Formula & Space group & System & Functional & Remark & Result \\
\hline
Pb₂GeSe₃ & P3̄m1 & +1% (101̄0) biaxial strain & GGA-PBE & - & energy relative to the unstrained cell 1.554 meV/atom; mean in-plane stress, positive in tension 0.889 GPa \\
Ru₂CaSrO₆ & I4̄2m & +2.4% (001) biaxial strain & MACE-MPA-0 (machine-learned potential) & - & energy relative to the unstrained cell 6.838 meV/atom; mean in-plane stress, positive in tension 3.719 GPa \\
zinc-blende CdSe & - & +0.5% [110] uniaxial strain & MACE-MPA-0 (machine-learned potential) & - & energy relative to the unstrained cell 0.082 meV/atom; uniaxial stress, positive in tension 0.173 GPa \\
AlSc₃O₆ & Cm & +1.6% [010] uniaxial strain & rigid-ion Morse (force field) & - & energy relative to the unstrained cell 2.195 meV/atom; uniaxial stress, positive in tension 3.819 GPa \\
anatase TiO₂ & - & +1.2% [001] uniaxial strain & rev-vdW-DF2 & - & energy relative to the unstrained cell 0.509 meV/atom; uniaxial stress, positive in tension 1.082 GPa \\
SnCu₂Ag & Pmn2₁ & (001) plane strained biaxially by +1%, remaining dimensions unchanged & GGA-PBEsol & doubtful & energy relative to the unstrained cell 2.145 meV/atom \\
RbKTiCl6 & F-43m & +0.5% uniaxial strain along [001] & PET-OMAD-S (machine-learned potential) & - & energy relative to the unstrained cell 0.032 meV/atom; uniaxial stress, positive in tension 0.074 GPa \\
HfSi₃CGe₃ & Pmm2 & -1% (100) biaxial strain & GGA-PBEsol & - & energy relative to the unstrained cell 2.058 meV/atom; mean in-plane stress, positive in tension -1.703 GPa \\
MoW₅NbTa & R3m & +0.8% (0001) biaxial strain & r²SCAN & - & energy relative to the unstrained cell 2.656 meV/atom; mean in-plane stress, positive in tension 3.570 GPa \\
Ti₂CaBaO₆ & Fm3̄m & -1.2% (001) biaxial strain & GGA-PBEsol & - & energy relative to the unstrained cell 4.478 meV/atom; mean in-plane stress, positive in tension -4.797 GPa \\
Cs₂O₆IBr & Cm & -3% (001) biaxial strain & revPBE+D3(BJ) & - & energy relative to the unstrained cell 4.108 meV/atom; mean in-plane stress, positive in tension -1.134 GPa \\
SnGeO4 & P21/c & -0.8% biaxial strain in the (001) plane & PET-MAD-S 1.6 (machine-learned potential) & - & energy relative to the unstrained cell 1.853 meV/atom; mean in-plane stress, positive in tension -3.874 GPa \\